Calculated properties

| Crystal | System | Method | Remark | Result |
|---|---|---|---|---|
| As vacancy with added Cl near the interface of Al2O3 on cation-terminated In0.5Ga0.5As(001) | 2.0 Å into the In0.5Ga0.5As from interface 1, its upper cation-terminated (001) face against Al2O3 | HSE06 | one site in one model | net spin moment (charge state +2) 0.00 μB; length of the Cl atom's shortest bond, to Ga (charge state +2) 2.475 Å; intrinsic atomic orbital (IAO) charge of the Cl atom (charge state +2) -0.22 e |
| V_Ga near the SiO2/GaN(1-100) interface | interface 2, 6.2 Å into GaN, 4×N coordination | HSE06 | one site in one model; a broken-symmetry spin state | net spin moment (charge state +1) 0.00 μB; shortest distance across the vacancy, N-N (charge state +1) 3.53 Å; largest Hirshfeld spin of one atom, on N (charge state +1) -0.76 μB |
| interstitial O near the interface of Al2O3 on Ga-terminated GaAs(001) | 2.4 Å into the GaAs from interface 2, the lower cation-terminated (001) face of GaAs against Al2O3, bonded to 1 As + 1 Ga at charge 0, bonded to 4 Ga at charge -2 | HSE06 | one site in one model; its depth differs with its charge | net spin moment (charge state -1) 1 μB; length of the O atom's shortest bond, to Ga (charge state -1) 1.910 Å; intrinsic atomic orbital (IAO) charge of the O atom (charge state -1) -0.80 e; largest Hirshfeld spin of one atom, on As (charge state -1) 0.26 μB |
| H interstitial near the o-Hf0.5Zr0.5O2(100)/a-SiO2 interface | o-Hf0.5Zr0.5O2, d = 2.3 Å from interface 1, coordinated by 1 O for q = +1 and by 1 Si for q = -1 | HSE06 | one site in one model; its depth differs with its charge | net spin moment (charge state -1) 0.00 μB; length of the H atom's shortest bond, to Si (charge state -1) 1.479 Å; intrinsic atomic orbital (IAO) charge of the H atom (charge state -1) -0.17 e |
| Ga DB (3 N back-bonds) with Ge on the Ga site, SiO2 on polar Al0.25Ga0.75N, near-interface | in the Al0.25Ga0.75N layer, 0.5 Å from its metal-polar (0001) boundary with SiO2 (interface 1) | HSE06 | one site in one model | net spin moment (charge state 0) 0.00 μB; length of the Ge atom's shortest bond, to N (charge state 0) 2.075 Å; intrinsic atomic orbital (IAO) charge of the Ge atom (charge state 0) 0.70 e |
| O vacancy near the amorphous SiO2/β-Ga2O3(-201) interface | site 6.1 Å inside β-Ga2O3, measured from interface 2, coordinated by 4 Ga | HSE06 | one site in one model | net spin moment (charge state +2) 0.00 μB; shortest distance across the vacancy, Ga-Ga (charge state +2) 3.34 Å |
| V_O–NH complex near the o-HfO2(100)/a-SiO2 interface | in orthorhombic HfO2, 0.7 Å from interface 1 | HSE06 | one site in one model; the passivant doesn't stay bonded at the defect; its depth differs with its charge | net spin moment (charge state +6) 0.00 μB |
| P_Si + H near the SiO2/Si(001) interface (model 3) | at a depth of 7.7 Å in the Si from interface 1 | HSE06 | one site in one model; the passivant doesn't stay bonded at the defect | net spin moment (charge state 0) 0.00 μB |